DFT results

LAK on r2SCAN geometries predicts that an O atom (bonded to 3 In and 1 Zn at 1.98 to 2.32 Å) in a-In–Ga–Zn–O with cation ratio In:Ga:Zn = 10:1:1 (defect-free, quenched sample 3) (remark: such values missed their lab check; a learned potential made the glass) has a quadrupole coupling C_Q of ¹⁷O of -2.63 MHz.

LAK on r2SCAN geometries predicts that an O atom (bonded to 4 In at 2.11 to 2.50 Å) in a-In–Ga–Zn–O with cation ratio In:Ga:Zn = 1:2:1 (defect-free, quenched sample 4) (remark: such values missed their lab check; a learned potential made the glass) has a quadrupole coupling C_Q of ¹⁷O of 2.06 MHz.

DFT-r2SCAN predicts that an O atom (bonded to 2 In and 1 Ga at 1.92 to 2.14 Å) in amorphous In-Ga oxide (In:Ga = 1:2) (defect-free, quenched sample 2) (remark: such values missed their lab check; a learned potential made the glass) has a quadrupole coupling C_Q of ¹⁷O of 5.59 MHz and a field-gradient asymmetry η of 0.67.

DFT-r2SCAN predicts that an O atom (bonded to 1 In, 2 Ga and 1 Zn at 1.85 to 2.40 Å) in amorphous-phase InGaZnO4 (defect-free, quenched sample 2) (remark: such values missed their lab check; a learned potential made the glass) has a quadrupole coupling C_Q of ¹⁷O of 3.63 MHz and a field-gradient asymmetry η of 0.73.

LAK on r2SCAN geometries predicts that an O atom (bonded to 2 In and 1 Ga; 1.84 Å from the defect) at an O vacancy holding two H (charge +2; as one H on metal and a hydroxyl; the missing O was bonded to 3 In; nearest metals In at 1.9 Å, In at 2.1 Å, In at 2.3 Å, In at 3.1 Å and Ga at 3.3 Å) in amorphous In-Ga-Zn oxide (In:Ga:Zn = 2:1:1) (remark: such values missed their lab check; a learned potential made the glass; the sign means little, as η is near 1) has a quadrupole coupling C_Q of ¹⁷O of 3.09 MHz.

LAK on r2SCAN geometries predicts that an O atom (of a hydroxyl; neighbours Zn at 1.97 Å (which has 4 O), Zn at 1.98 Å (4 O), Zn at 2.26 Å (4 O); H at 0.973 Å; 0.97 Å from the defect) at interstitial H (charge -1; as a hydroxyl; nearest metals Zn at 2.5 Å, Ga at 2.6 Å, Zn at 2.6 Å, Zn at 2.6 Å and Zn at 2.6 Å) in amorphous oxide of Ga and Zn in the atomic ratio 1:1 (remark: such values missed their lab check; a learned potential made the glass; it may ionize in a larger cell; metals trap two of the electrons, and in HSE06 such forms are almost never as stable as charge +1; includes a lasting rearrangement of the glass) has a quadrupole coupling C_Q of ¹⁷O of -5.97 MHz and a field-gradient asymmetry η of 0.60.

DFT-r2SCAN gives an O atom (bonded to 3 In and 1 Zn at 2.15 to 2.23 Å) in amorphous In-Ga-Zn oxide (In:Ga:Zn = 2:2:1) (defect-free, quenched sample 7) (remark: such values missed their lab check; a learned potential made the glass) a quadrupole coupling C_Q of ¹⁷O of 2.15 MHz and a field-gradient asymmetry η of 0.76.

LAK on r2SCAN geometries gives an O atom (bonded to 4 In; 3.18 Å from the defect) at an O vacancy holding two H (charge 0; as two H on metals; the missing O was bonded to 4 In; nearest metals In at 2.1 Å, In at 2.4 Å, In at 2.7 Å, In at 2.8 Å and In at 3.5 Å) in amorphous-phase In2O3 (remark: such values missed their lab check; a learned potential made the glass; includes a lasting rearrangement of the glass) a quadrupole coupling C_Q of ¹⁷O of -3.06 MHz.

DFT-r2SCAN predicts that an O atom (bonded to 2 In, 1 Ga and 1 Zn; to 3 In and 1 Ga without the defect; 3.57 Å from the defect) at interstitial H (charge -1; as a hydroxyl; nearest metals Ga at 2.3 Å, In at 2.5 Å, In at 2.5 Å, In at 2.8 Å and Ga at 2.9 Å) in a-In–Ga–Zn–O with cation ratio In:Ga:Zn = 3:1:1 (remark: such values missed their lab check; a learned potential made the glass; it may ionize in a larger cell; metals trap two of the electrons, and in HSE06 such forms are almost never as stable as charge +1; includes a lasting rearrangement of the glass) has a quadrupole coupling C_Q of ¹⁷O of 1.69 MHz and a field-gradient asymmetry η of 0.70.

LAK on r2SCAN geometries predicts that an O atom (bonded to 1 In and 3 Zn; 3.03 Å from the defect) at an O vacancy holding two H (charge 0; as two H on metals; the missing O was bonded to 2 In and 1 Ga; nearest metals In at 1.8 Å, Ga at 1.8 Å, In at 2.3 Å, Ga at 3.1 Å and Ga at 3.2 Å) in a-In–Ga–Zn–O with cation ratio In:Ga:Zn = 1:3:2 (remark: such values missed their lab check; a learned potential made the glass) has a quadrupole coupling C_Q of ¹⁷O of -2.58 MHz.

DFT-r2SCAN predicts that an O atom (bonded to 3 Ga at 1.84 to 1.97 Å) in amorphous Ga2O3 (defect-free, quenched sample 2) (remark: such values missed their lab check; a learned potential made the glass; the sign means little, as η is near 1) has a quadrupole coupling C_Q of ¹⁷O of 3.68 MHz and a field-gradient asymmetry η of 0.98.

HSE06 on r2SCAN geometries predicts that an O atom (bonded to 2 Ga and 1 Zn; 3.56 Å from the defect) at interstitial H (charge -1; as a hydroxyl; nearest metals Ga at 2.5 Å, Zn at 2.6 Å, Zn at 2.6 Å, In at 2.6 Å and Zn at 2.7 Å) in a-In–Ga–Zn–O with cation ratio In:Ga:Zn = 1:1:4 (remark: such values missed their lab check; a learned potential made the glass; it may ionize in a larger cell; metals trap two of the electrons, and in HSE06 such forms are almost never as stable as charge +1) has a quadrupole coupling C_Q of ¹⁷O of 5.70 MHz.

HSE06 on r2SCAN geometries predicts that an O atom (bonded to 3 In and 1 Ga; 3.33 Å from the defect) at an O vacancy (charge 0; the missing O was bonded to 2 In and 2 Zn; nearest metals In at 1.7 Å, In at 2.2 Å, Zn at 2.2 Å, Zn at 2.6 Å and In at 3.4 Å) in a-In–Ga–Zn–O with cation ratio In:Ga:Zn = 4:2:3 (remark: such values missed their lab check; a learned potential made the glass) has a quadrupole coupling C_Q of ¹⁷O of 2.38 MHz.

DFT-r2SCAN gives an O atom (bonded to 1 In, 1 Ga and 1 Zn; 3.35 Å from the defect) at an O vacancy holding two H (charge 0; as two H on metals; the missing O was bonded to 1 In and 2 Ga; nearest metals Ga at 1.8 Å, In at 2.1 Å, Ga at 2.5 Å, Zn at 3.3 Å and Ga at 3.4 Å) in a-In–Ga–Zn–O with cation ratio In:Ga:Zn = 2:3:1 (remark: such values missed their lab check; a learned potential made the glass) a quadrupole coupling C_Q of ¹⁷O of 5.28 MHz and a field-gradient asymmetry η of 0.29.

HSE06 on r2SCAN geometries gives an O atom (bonded to 1 Ga and 3 Zn; 3.99 Å from the defect) at an O vacancy holding two H (charge +2; as one H on metal and a hydroxyl; the missing O was bonded to 1 In, 1 Ga and 2 Zn; nearest metals Ga at 1.9 Å, Zn at 2.0 Å, Zn at 2.2 Å, In at 3.1 Å and Ga at 3.5 Å) in amorphous In-Ga-Zn oxide (In:Ga:Zn = 1:3:6) (remark: such values missed their lab check; a learned potential made the glass) a quadrupole coupling C_Q of ¹⁷O of 3.36 MHz.

LAK on r2SCAN geometries predicts that an O atom (bonded to 1 In, 2 Ga and 1 Zn at 1.84 to 2.18 Å) in a-In–Ga–Zn–O with cation ratio In:Ga:Zn = 2:1:3 (defect-free, quenched sample 2) (remark: such values missed their lab check; a learned potential made the glass) has a quadrupole coupling C_Q of ¹⁷O of 2.37 MHz.

LAK on r2SCAN geometries gives an O atom (bonded to 1 In and 2 Ga at 1.85 to 2.20 Å) in amorphous oxide of In and Ga in the atomic ratio 3:1 (defect-free, quenched sample 3) (remark: such values missed their lab check; a learned potential made the glass) a quadrupole coupling C_Q of ¹⁷O of 4.22 MHz.

HSE06 on r2SCAN geometries gives an O atom (bonded to 3 In and 1 Ga at 2.06 to 2.38 Å) in a-In–Ga–Zn–O with cation ratio In:Ga:Zn = 4:1:1 (defect-free, quenched sample 1) (remark: such values missed their lab check; a learned potential made the glass) a quadrupole coupling C_Q of ¹⁷O of 2.02 MHz.

HSE06 on r2SCAN geometries gives an O atom (bonded to 2 In and 2 Zn; 2.53 Å from the defect) at an O vacancy holding one H (charge +1; as H on metal; the missing O was bonded to 2 In and 2 Zn; nearest metals Zn at 2.0 Å, In at 2.2 Å, Zn at 2.2 Å, In at 2.3 Å and Ga at 3.7 Å) in amorphous In-Ga-Zn oxide (In:Ga:Zn = 5:1:6) (remark: such values missed their lab check; a learned potential made the glass; the sign means little, as η is near 1) a quadrupole coupling C_Q of ¹⁷O of -2.86 MHz.

LAK on r2SCAN geometries gives an O atom (bonded to 4 In; 3.88 Å from the defect) at an O vacancy holding one H (charge -1; as H on metal; the missing O was bonded to 2 In and 2 Ga; nearest metals Ga at 2.0 Å, In at 2.1 Å, In at 2.2 Å, Ga at 2.2 Å and In at 3.5 Å) in a-In–Ga–Zn–O with cation ratio In:Ga:Zn = 3:2:1 (remark: such values missed their lab check; a learned potential made the glass; metals trap two of the electrons, and in HSE06 such forms are almost never as stable as charge +1) a quadrupole coupling C_Q of ¹⁷O of 1.56 MHz.

LAK on r2SCAN geometries predicts that an O atom (bonded to 3 In and 1 Zn; 3.14 Å from the defect) at an O vacancy (charge 0; the missing O was bonded to 4 In; nearest metals In at 1.7 Å, In at 1.8 Å, In at 2.5 Å, Zn at 2.9 Å and In at 2.9 Å) in amorphous In-Zn oxide (In:Zn = 1:2) (remark: such values missed their lab check; a learned potential made the glass; includes a lasting rearrangement of the glass) has a quadrupole coupling C_Q of ¹⁷O of 2.32 MHz.

DFT-r2SCAN gives an O atom (bonded to 1 In, 1 Ga and 2 Zn; 3.56 Å from the defect) at interstitial H (charge -1; as a hydroxyl; nearest metals Ga at 2.4 Å, In at 2.6 Å, Zn at 2.7 Å, In at 2.7 Å and In at 2.9 Å) in a-In–Ga–Zn–O with cation ratio In:Ga:Zn = 3:1:2 (remark: such values missed their lab check; a learned potential made the glass; metals trap two of the electrons, and in HSE06 such forms are almost never as stable as charge +1; includes a lasting rearrangement of the glass) a quadrupole coupling C_Q of ¹⁷O of -2.10 MHz and a field-gradient asymmetry η of 0.64.

HSE06 on r2SCAN geometries predicts that an O atom (bonded to 1 In and 2 Ga at 1.82 to 2.16 Å) (the higher in coupling of 2 such) in amorphous oxide of In and Ga in the atomic ratio 1:1 (defect-free, quenched sample 1) (remark: such values missed their lab check; a learned potential made the glass) has a quadrupole coupling C_Q of ¹⁷O of 5.76 MHz.

LAK on r2SCAN geometries predicts that an O atom (bonded to 3 In; 2.81 Å from the defect) at an O vacancy holding one H (charge +1; as H on metal; the missing O was bonded to 3 In and 1 Ga; nearest metals Ga at 1.9 Å, In at 2.2 Å, In at 2.4 Å, In at 2.5 Å and Ga at 3.4 Å) in a-In–Ga–Zn–O with cation ratio In:Ga:Zn = 2:1:2 (remark: such values missed their lab check; a learned potential made the glass) has a quadrupole coupling C_Q of ¹⁷O of -3.99 MHz.